When TiSi (Pnma) is measured, the density is 4.21 g/cm³ (X-ray). With DFT (r2SCAN), we obtain for TiSi (space group Cmmm) a lattice parameter a of 3.636 angstrom, a lattice constant b of 4.179 angstrom, a lattice parameter c of 3.798 angstrom, a D_calc of 4.370 g/cm^3 and a nearest-neighbor distance averaged over all atoms of 2.629 angstrom.

Calculations on tetragonal Li2ZnO4 (space group #141) with DFT (PBEsol) yield an electronic DOS in a window of about ±0.4 eV centered on the Fermi energy of 1.195 states/eV per atom.

Calculations on rhombohedral ScVC2 (space group #166) (-1.2% biaxial strain in the (10-10) plane) with DFT (PBE) yield an electronic DOS in a window of about ±0.2 eV centered on the Fermi energy of 0.215 states/eV per atom, an average Fermi velocity of 4.100 10⁵ m/s, an elastic strain energy of 4.818 meV/atom and a mean in-plane normal stress in the tension-positive convention of -5.947 GPa.

With DFT (PBEsol), we obtain for trigonal HfTi2N3 (space group #164) an E_form of -1.94 eV/atom.

Calculations on CdFeC2O6 (space group R-3) with DFT (PBEsol) yield a calculated bandgap of 0.00 eV.

Calculations on trigonal Y3ScO6 (space group #156) with DFT (PBEsol) yield an average volume per atom of 12.7 Å^3/atom.

Calculations on orthorhombic Sr2Y2Fe4O11 (space group #65) with DFT (r2SCAN) yield a magnetic moment of 0.00 Bohr magnetons per atom.

Calculations on cubic Mn4Ni3Pd (space group #229) with AM05 yield an electronic DOS in a window of about ±0.4 eV centered on the Fermi energy of 0.819 states/eV per atom and a maximum local spin moment of 3.322 μ_B.

With PBE+D3(BJ), we obtain for monoclinic InAlS3 (space group #8) (-2% uniaxial strain along [010]) a harmonic mean of the directional hole effective masses of 0.605 m0, an elastic strain energy of 2.442 meV/atom and a longitudinal stress in uniaxial tension (+) or compression (−) of -1.894 GPa.

Calculations on rhombohedral ordered SnSe0.2Te0.8 (space group #166) (+1% biaxial strain in the (0001) plane) with DFT (PBEsol) yield a lattice parameter a of 4.445 angstrom, a lattice parameter c of 53.21 angstrom, a D_calc of 6.471 g/cm^3, a nearest-neighbor distance averaged over all atoms of 3.106 angstrom, a shortest Sn–X distance (X in the first shell) of 3.011 angstrom and a largest Sn–ligand distance in the first coordination shell of 3.152 angstrom.

With DFT-LDA, we obtain for monoclinic Zr2CN (space group #12) (-2.4% uniaxial strain along [010], other dimensions held) a nearest-neighbor distance averaged over all atoms of 2.248 angstrom, a shortest C–X distance (X in the first shell) of 2.237 angstrom and a largest C–ligand distance in the first coordination shell of 2.322 angstrom.

Calculations on tetragonal ordered HgS0.5Te0.5 (space group #115) with PET-OMat-S (machine-learned potential) (remark: without LO-TO splitting) yield a highest phonon wavenumber at q = 0 (without LO–TO splitting) of 194 cm^-1.

Calculations on monoclinic Pt2RuNiSi4 (space group #6) (at 12 GPa) with LAK yield an electronic DOS in a window of about ±0.2 eV centered on the Fermi energy of 0.284 states/eV per atom.

Calculations on tetragonal ordered Ga0.5Al0.5P (space group #115) with GFN1-xTB (tight binding) yield an average volume per atom of 21.9 Å^3/atom.

With DFT (PBEsol), we obtain for orthorhombic Fe2CoNi5 (space group #47) an electronic DOS in a window of about ±0.2 eV centered on the Fermi energy of 0.646 states/eV per atom, a spin polarization near the Fermi level of -53.87 %, a Voigt–Reuss–Hill shear modulus of 115.1 GPa, an aggregate Young's modulus Y (VRH) of 295.2 GPa and a maximum local spin moment of 2.762 μ_B.

Calculations on Zn2SSe (space group P3m1) (P3m1 order with 25% unlike pairs) with PBE+D4 (remark: doubtful: it includes the strain energy of another functional's geometry) yield an energy relative to the ordered P63mc structure of 0.055 meV/atom.